Calculated properties

PBEsol on HSE06 geometries gives Ca on Ga's site next to interstitial Li in wurtzite GaN (space group P63mc) (charge +1, spin 1/2, about Cs symmetry) a total net spin on calcium atoms of 0.04 electrons, a total net spin on gallium atoms of 0.00 electrons, a total net spin on lithium atoms of 0.00 electrons and a total net spin on nitrogen atoms of 0.96 electrons.